Computed values

Co₃Ti₇ (P6₃mc), Tiᵢ[0] center, 40-atom cell, Ti-rich; MS-PBEl (remark: doubtful: it includes the strain energy of another functional's geometry); formation energy E_f 1.56 eV
YInSe2 (R-3m), neutral H interstitial, 28-atom cell, from the pure elements; SevenNet-0 (machine-learned potential); formation energy E_f 0.47 eV
InGa5N4As2 (Cm), neutral N vacancy (site 2 of 4), 36-atom cell, from the pure elements; mBEEF (remark: doubtful: it includes the strain energy of another functional's geometry); formation energy E_f 2.20 eV
Ga₈PAs₄Sb₃ (Cm), Sb(As)[0] center (site 2 of 4), 32-atom cell, from the pure elements; r²SCAN; formation energy E_f 0.51 eV
TiHf₅CN₅ (Pm), V(N)[0] center (site 3 of 5), 24-atom cell, from the pure elements; GGA-PBEsol; formation energy E_f 3.20 eV
Ca3Pd2Au (Cmmm), neutral Au vacancy, 24-atom cell, from the pure elements; r²SCAN; formation energy E_f 1.53 eV
La2AuAl7 (P4mm), neutral La vacancy (next to 16 Al), 40-atom cell, from the pure elements; r²SCAN; formation energy E_f 3.66 eV
Ca₂H₃Br (P3̄m1), V(Ca)[0] center, 54-atom cell, from the pure elements; MACE-MPA-0 (machine-learned potential) (remark: doubtful: the cell, or its vacuum, may be too small for this result); formation energy E_f 3.39 eV
Cs₂GeBr₆ (Fm3̄m), Br(Ge)[0] center, 36-atom cell, from the pure elements; BEEF-vdW (remark: doubtful: it includes the strain energy of another functional's geometry); formation energy E_f 3.91 eV
BaRh3Ge2 (Imma), neutral Ge vacancy, 36-atom cell, from the pure elements; HSE (remark: doubtful: it includes the strain energy of another functional's geometry); formation energy E_f 3.33 eV
Al₂GaY₈ (P1̄), Yᵢ[0] center, 33-atom cell, from the pure elements; HSE (remark: doubtful: it includes the strain energy of another functional's geometry); formation energy E_f 1.72 eV
NbPtCu (P-6m2), neutral Cu vacancy, 36-atom cell, from the pure elements; r²SCAN+SOC (remark: doubtful); formation energy E_f 1.26 eV